Simulation summary

compound; symmetry; system; functional; result
Ti2GeSi3; Pmmn; (113) slab; DFT-r2SCAN; surface energy 1.51 J/m²
MnSnI4; P2/c; -; DFT-HSE06; computed band gap 2.89 eV